* m-zirconium(IV) oxide, nearest-neighbor Sc_Zr–Ta_Zr pair, charge -1, spin 1/2, about C1 symmetry, nucleus: Sc with 7 O at 2.07 to 2.36 Å, part of the defect, 3.27 Å from the atom with the most spin: DD-PBE0 on HSE06 geometries (remark: transition-metal guests' couplings missed their lab check) isotropic component of the ⁴⁵Sc hyperfine interaction 4.38 MHz, b(⁴⁵Sc) (where A_∥ = a + 2b) 0.59 MHz
* decomposition of surface-bound N₂H₄ to surface-bound NH₂NH and H on Ru(0001) with 5.9 coadsorbed O atoms per nm², 1.02 nm² cell: RPBE//rev-vdW-DF2 (remark: any barrier to entering the layer is left out) apparent activation energy relative to the gas-phase reactant 0.25 eV
* HfZrO₄ (hafnium zirconate) in No. 7, nearest-neighbor Si_Hf–Si_Hf pair, an ordered alloy, in its lowest form at each charge: r2SCAN (remark: not checked against measurements) V_rel (q = 0) -8.5 Å³, dE_f/dε for biaxial strain in the (001) plane, tension positive, q = 0 -24 meV/%, ∂E_form/∂ε for [100] uniaxial loading with free lateral relaxation, tensile strain positive, charge 0 -114 meV/%
* hydrogen-terminated silicon (111) surface with a single hydrogen atom on every outermost silicon atom, ordered monolayer of the alkene C13H27N (Si-H* + R-CH=CH2 → Si-CH2CH2R*, R = 11-aminoundecyl), 3.13 molecules per nm², 2 per cell: BEEF-vdW on rev-vdW-DF2 geometries (remark: this kind of calculation missed its lab check; such changes were mostly too negative) WF shift vs. uncoated substrate (flat-band vacuum-level step) -1.35 eV
* Rh(hfac)(CO)2 adsorbed on Rh(211) precovered with 4.5 Si per nm², 1.78 nm² cell, hfac: hexafluoroacetylacetonate: r²SCAN+rVV10//rev-vdW-DF2 (remark: the same calculation in rev-vdW-DF2 missed its lab check on clean surfaces; the slab's lower magnetic state isn't used; it binds differently on the clean surface) adsorption energy relative to that on the clean surface (positive = destabilized) 0.33 eV
* amorphous In₂O₃, In atom (bonded to 6 O at 2.09 to 2.37 Å) (the higher in coupling of 2 such), defect-free, quenched sample 7: HSE06 on r²SCAN geometries (remark: such values missed their lab check, which had only other elements; a learned potential made the glass) ¹¹⁵In NQCC (C_Q) -236 MHz
* non-crystalline In–Ga–Zn oxide with [In]:[Ga]:[Zn] = 2:3:1, In atom (bonded to 5 O; to 6 O without the defect; 2.54 Å from the defect) at an O vacancy (charge +2; the missing O was bonded to 1 In, 2 Ga and 1 Zn; nearest metals Zn at 2.2 Å, Ga at 2.3 Å, Ga at 2.3 Å, In at 2.5 Å and Ga at 3.3 Å): LAK on r²SCAN geometries (remark: such values missed their lab check, which had only other elements; a learned potential made the glass; includes a lasting rearrangement of the glass) ¹¹⁵In NQCC (C_Q) 255 MHz
* a-Ta₃N₅, reaction Ta-N + NH3 → Ta-NH2 + H-N of one molecule with one Ta-N bond, at one 2.06 Å bond picked as typical, with the attacked Ta bonded to 5 N, and the leaving N to 4 Ta at angles of 100°, 112° and 134° to the bond: rev-vdW-DF2 on r²SCAN+rVV10 geometries (remark: the same calculation in r2SCAN+rVV10 missed its lab check on reaction energies; a learned potential made the glass; other bonds change too; the search is unsure in glasses with a metal; the attacked bond doesn't fully break) energy of the product minus that of the free molecule plus the empty glass 1.55 eV